| crystal | symmetry | method | result |
|---|---|---|---|
| AuSc3 | #223 | PET-OMat-S (machine-learned potential) | cell volume per atom 21.1 Å³ per atom |
| Cu2YCaGe2 | #164 | HSEsol | DOS near EF (about ±0.2 eV) 0.382 states/eV per atom; Voigt–Reuss–Hill shear modulus 50.10 GPa; VRH-averaged elastic modulus E 122.8 GPa; stiffness matrix element C11 180.6 GPa; stiffness matrix element C12 33.92 GPa; stiffness matrix element C13 50.78 GPa |
| ThAg2K2S4 | #12 | SevenNet-l3i5 (machine-learned potential) | enthalpy of formation -1.20 eV/atom |
| Al5IrTi | #123 | DFT-HSE06 | calculated band gap 0.00 eV |